{"formula": "alpha-cristobalite germanium oxide", "xc": "PBEsol", "formation energy [eV per atom]": -1.65, "expt.": "GeO2 (phase not stated): formation enthalpy -580 kJ/mol (298 K)"}
{"formula": "orthorhombic Mn₂Fe₄AlSn₅", "sg": "Immm", "xc": "r2SCAN", "formation energy [eV per atom]": 0.01}
{"formula": "PdAuZn", "sg": "I4mm", "xc": "r2SCAN+rVV10", "formation energy [eV per atom]": -0.37}
{"formula": "orthorhombic VW₃N₄", "sg": "Amm2", "xc": "PET-OMAD-S (machine-learned potential)", "formation energy [eV per atom]": -0.63}
{"formula": "tetragonal ordered Sn₀.₂₅Ge₀.₅Si₀.₂₅Te₂", "sg": "P4̄", "xc": "HSE06", "remark": "doubtful: it relaxed to a cell whose proportions differ from the given one's by over 8%", "formation energy [eV per atom]": -0.09}
{"formula": "Co4AlInGaGe", "sg": "Pmm2", "xc": "PET-OMat-S (machine-learned potential)", "formation energy [eV per atom]": -0.16}
{"formula": "monoclinic SnHf₂S₂Se₄", "sg": "C2", "xc": "r2SCAN+D3(BJ)", "formation energy [eV per atom]": -1.22}
{"formula": "tetragonal calcium ferrate(VI) (CaFeO₄)", "sg": "I4₁/a", "xc": "r2SCAN", "remark": "doubtful: two programs disagree under PBEsol", "formation energy [eV per atom]": -1.80}
{"formula": "PtCoSi2", "sg": "P21", "xc": "MACE-MPA-0 (machine-learned potential)", "formation energy [eV per atom]": -0.47}
{"formula": "monoclinic Cd₃Hg₃Se₂Te₄", "sg": "Cm", "xc": "PBEsol", "formation energy [eV per atom]": -0.30}
{"formula": "tetragonal VW₂Mo₅", "sg": "I4/mmm", "xc": "PET-OMat-S (machine-learned potential)", "formation energy [eV per atom]": -0.06}
{"formula": "Ta2WN3", "sg": "Amm2", "xc": "OFR2", "remark": "doubtful: it includes the strain energy of another functional's geometry", "formation energy [eV per atom]": -1.03}